Simulation summary

Calculations on Cu on Si's site in 3C-SiC in F-43m (3C polytype, charge +1, spin 1, about C3v symmetry, nucleus: Si with 4 C at 1.87 to 1.90 Å, 3.13 Å from the atom with the most spin, mean of 3 alike) with r²SCAN on HSE06 geometries (remark: the isotropic part lacks core polarization) yield an isotropic hyperfine constant a(²⁹Si) of -2.03 MHz and a b(²⁹Si) (A∥ = a + 2b) of -0.53 MHz.